PBEsol gives Sr₂MgMoO₆ (strontium magnesium molybdate) (space group Fm3̄m) an enthalpy of formation of -2.73 eV per atom.

PBEsol gives GeInSbTe₃ (space group P3m1) an enthalpy of formation of -0.14 eV per atom.

r2SCAN gives Hf₃InV₂ (space group Cmmm) an enthalpy of formation of -0.10 eV per atom.

r2SCAN gives Ge₈LiMg₃ (space group R3̄m) an enthalpy of formation of -0.10 eV per atom.

mBEEF gives NbSiW (space group Pmmn) (remark: doubtful: it includes the strain energy of another functional's geometry) an enthalpy of formation of -0.33 eV per atom.

HSE06 gives Ta2Nb2Pt (space group Cm) an enthalpy of formation of -0.28 eV per atom.

rSCAN gives HfGe (space group P63/mmc) an enthalpy of formation of -0.67 eV per atom.

PET-OMAD-S (machine-learned potential) predicts that GaPSSe3 (space group P1) has an enthalpy of formation of -0.30 eV per atom.

PBEsol predicts that Ba₂CuS₃ (space group Immm) has an enthalpy of formation of -1.50 eV per atom.

PBEsol gives Ge₂LaMgRh (space group I4̄m2) an enthalpy of formation of -0.74 eV per atom.

PBEsol predicts that Cd₆Se₇Zn (space group R3m) has an enthalpy of formation of -0.57 eV per atom.

mBEEF gives CdO₆Sr₂Te (space group Fm3̄m) an enthalpy of formation of -2.16 eV per atom.

HSE06 predicts that InLaMg₂Si (space group I4mm) (remark: doubtful: it includes the strain energy of another functional's geometry) has an enthalpy of formation of -0.44 eV per atom.

HSE06 gives CaLiBi (space group I4/mmm) an enthalpy of formation of -0.78 eV per atom.

rVV10 gives AsCoO₄ (space group C2/m) an enthalpy of formation of -1.19 eV per atom.

SCAN predicts that GeLa₄P (space group P4/mmm) (remark: doubtful: it includes the strain energy of another functional's geometry) has an enthalpy of formation of -0.87 eV per atom.

r2SCAN predicts that AlNaSe₂ (space group R3̄m) has an enthalpy of formation of -1.18 eV per atom.

SCAN gives Hf₃MgP₄ (space group Pm3̄m) an enthalpy of formation of -1.18 eV per atom.

BEEF-vdW predicts that Ti6AlGaC2 (space group Fm-3m) has an enthalpy of formation of -0.62 eV per atom.

HSE06 predicts that ScInGaAl3P6 (space group P3) has an enthalpy of formation of -0.66 eV per atom.

r2SCAN+D3(BJ)-ATM predicts that AlAs₄BIn₂ (space group R3m) (remark: doubtful: it includes the strain energy of another functional's geometry) has an enthalpy of formation of -0.11 eV per atom.

r2SCAN predicts that Cd₇Se₈Zn (space group P3m1) has an enthalpy of formation of -0.76 eV per atom.

PBEsol gives Ag₂Cu₃Sr (space group Imm2) an enthalpy of formation of 0.05 eV per atom.

PET-OMat-S (machine-learned potential) gives FeMnNi₄Pt₂ (space group C222) an enthalpy of formation of -0.19 eV per atom.